compound & symmetry & case & functional & remark & result \\
\hline
dissociation of adsorbed RuH2 into adsorbed RuH and adsorbed H on the Ru/Si-terminated (110) surface of CsCl-type RuSi & - & - & RPBE//rev-vdW-DF2 & this method puts whole depositions too far uphill & ΔE_rxn (species adsorbed separately) 0.38 eV \\
ruthenium (Ru) & P6_3/mmc & unsupported (0001) film with a thickness of 0.43 nm, made, 2 ML thick & RPBE on rescaled r2SCAN geometries & not checked against measurements & E − E_bulk per atom at 0 K 0.935 eV per atom; surface excess energy based on nominal area at 0 K 2.31 J/m2 \\
second transition state in the aqueous cleavage of the Sn-O bond of Sn(OH)3-OZn(OH)(H2O)2 (a cluster model of an oxide of In, Ga, Zn or Sn, such as IGZO or ITO) by HF with H3O⁺ & - & 3 further explicit waters, etchant at 1 mol/L, its parts already together, a path on which the metal first binds the new group; at this point: 2 H transfers & B3LYP-D4/C-PCM & - & interatomic distance r(Sn-O) for the bond to the departing group 2.290 Å; absolute value of the imaginary frequency 618 cm^-1 \\
intermediate complex in the ligand exchange HfCl4 + AlI3 → HfCl3I + AlClI2 in the gas phase & - & singlet state, after bond formation but before bond cleavage & ωB97X-D3(BJ) & - & entropy relative to the separated reactants at 298 K and 1 bar -159.0 J/(mol K); Hirshfeld group charge Q of the atoms originating from the first reactant -0.02 e \\
wurtzite aluminum nitride & P6_3mc & Ru_Al defect, total magnetic moment 1 μB for q = 0 and 2 μB for q = -1 & r²SCAN & the spin is unsure; from an extrapolated curve; such barriers missed their lab check, and real ones can be far lower & classical barrier for hole capture at charge state -1 (configuration-coordinate diagram) 2.13 eV \\
the gas-phase dissociation VO2Br⁻ → VO2⁻ + Br & - & - & ωB97M-V//ωB97X-D3(BJ) & not checked against measurements; unsure, as CCSD(T) disagrees; the double hybrid and the other functionals disagree & dissociation energy at 0 K 4.70 eV \\
wurtzite-type Al0.75Sc0.25N with yttrium substituted on 12.5% of the cation sites & - & unstressed, disorder represented by a single Al30Sc12Y6N48 quasirandom cell & r²SCAN & the same calculation in HSE06 missed its lab check & calculated E_gap (counting any defect levels) 3.57 eV \\
Ga2O3 & C2/m & β-gallia-type structure, axes b < c < a, β = 104°, in tension along [010], other stresses relaxed & HSE06 on r2SCAN geometries & the same calculation in r2SCAN missed its lab check; in r2SCAN an instability sets in before the peak & tensile σ_ideal (estimated at r2SCAN ε_peak) 24.6 GPa \\
gaseous BH2OC(CF3)(CHC(CF3)(O)) & - & - & PBE0-D3(BJ) & - & shortest B-H distance 1.190 Å; longest boron-hydrogen bond length 1.21 Å; B-O bond length 1.54 Å; C-O bond length 1.26 Å; nearest-neighbour C–C distance 1.390 Å; longest C-C bond length 1.53 Å \\
solid Au(CNtBu)(CF3) (CF3 has SMILES F[C-](F)F) & - & molecular crystal, P21/c, Z = 8 (primitive cell), ordered model of the disordered structure & rev-vdW-DF2 & the crystal's structure is less sure, from a coarse mesh & D_calc 2.586 g/cm³; unit cell dimension along the unique axis 16.755 Å \\
B-doped layered hexagonal GaN (8.33% of cation sites, layers held flat) & - & unstressed, disorder represented by a single Ga44B4N48 quasirandom cell & HSE06 on r2SCAN+rVV10 geometries & not checked against measurements & VBO vs. wurtzite phase, anion-site alignment 0.10 eV; conduction band minimum relative to that of the wurtzite phase, anion-aligned -0.20 eV \\
AlCl2F* → AlCl2* + F* step on the Al-terminated γ-TiAl(110) slab & - & - & rev-vdW-DF2 & this method missed its lab check & transition-state energy relative to the adsorbed reactant 0.59 eV; transition-state energy referenced to the vapor-phase reactant -1.53 eV \\
IGZO (InGaZnO4) & P2/m & Os_Ga defect, ordered cation arrangement, net magnetization 2 μB (q = +3), 1 μB (q = +2) & HISS & the carrier changes its orbital on the way; such barriers missed their lab check, and real ones can be far lower & Marcus electron-capture barrier, q = +3 0.63 eV; classical barrier for hole capture at charge state +2 (configuration-coordinate diagram) 0.04 eV; E_b (Marcus), hole capture, q = +2 0.03 eV \\
amorphous In-Ga-Zn-O (In:Ga:Zn = 3:1:1) & - & O atom (bonded to 1 Ga and 2 Zn; 1.65 Å from the defect) at interstitial H (charge +1; as a hydroxyl; nearest metals Zn at 2.4 Å, Zn at 2.4 Å, In at 2.6 Å, Zn at 2.8 Å and Zn at 2.9 Å) & HSE06 on r2SCAN geometries & such values missed their lab check; a learned potential made the glass & nuclear quadrupole coupling constant C_Q of ¹⁷O -3.98 MHz \\
Si0.5Ge0.5(100)-(2×1), with one H on each dimer atom & - & C atom (in CO; bonded to O, and to Si and Ge of the surface) of reacted CO (inserted into a surface Ge-Si bond), coverage 0.82 per nm² & r2SCAN on r2SCAN+rVV10 geometries & one random arrangement of the alloy; other products may be lower & atoms-in-molecules (AIM) charge on C in the ground state 0.17 e \\
isolated Cu adatom on Ta(110) with 25% Ir in the top layer & - & - & r2SCAN+rVV10 & this method missed its lab check on metal adatoms; the added element's arrangement is assumed & adsorption energy relative to the free atom (negative = bound) -3.925 eV \\